First-principles data

We ran TASK on oxygen-vacancy–sulfur complex near the interface of an amorphous SiO2 film on amorphous InGaZnO4 (0.8 Å into the a-InGaZnO4 from interface 1) (remark: one site in one model; shallow levels aren't counted; includes a wider rearrangement of the stack) and found that its stable charge state at the a-InGaZnO4 VBM is 4 e and its stable charge state with the Fermi level at the conduction band minimum of a-InGaZnO4 is 0.00 e.

When near-interfacial V_O in an amorphous Al2O3/InGaZnO4 bilayer, both layers amorphous (at a depth of 2.4 Å in amorphous InGaZnO4 from interface 1, with 2 Ga and 1 Zn nearest neighbors) is calculated with TASK (remark: one site in one model; shallow levels aren't counted; a nearby site is lower; a lower state of another sort isn't counted; a lower structure may be missing), the stable charge state at the a-InGaZnO4 VBM is 2 e and the stable charge state with the Fermi level at the conduction band minimum of a-InGaZnO4 is 0.00 e.

We ran HISS on V_O with 2 added H near the a-HfO2/a-InGaZnO4 interface (0.8 Å into the a-InGaZnO4 from interface 1) (remark: one site in one model; shallow levels aren't counted; the passivant doesn't stay bonded at the defect; includes a wider rearrangement of the stack) and found that its stable charge state at the a-InGaZnO4 VBM is 4 e and its stable charge state with the Fermi level at the conduction band minimum of a-InGaZnO4 is 2 e.